* HfZrPd (I4mm): r²SCAN optical absorption per unit volume of a small spherical particle in water between 400 and 700 nm 13 μm²/μm³, optical absorption per unit volume of a small spherical particle in water between 700 and 1350 nm 4.3 μm²/μm³
* Ru2Al3 intermetallic (I4/mmm): r²SCAN optical absorption per unit volume of a small spherical particle in water between 400 and 700 nm 11 μm²/μm³, optical absorption per unit volume of a small spherical particle in water between 700 and 1350 nm 9.0 μm²/μm³